PBEsol gives orthorhombic Mg4Eu2SiGe3 (#38) an average distance d_avg from Si to the 5 nearest atoms of 2.648 Å.